Q: What does DFT (PBEsol) give for Au2AgSn4 [R-3m, No. 166]?
A: The volume per atom is 23 Å³/atom.

Task: estimate the MACE-MPA-0 (machine-learned potential) result for ZnMn4Se2Te3 [I-4m2, No. 119].
Answer: elastic stiffness c44 19.59 GPa, Poisson's ratio (Hill) 0.334, polycrystalline P-wave velocity 3.677 km s⁻¹, polycrystalline transverse sound velocity 1.835 km s⁻¹ and θD from elastic constants 198.4 K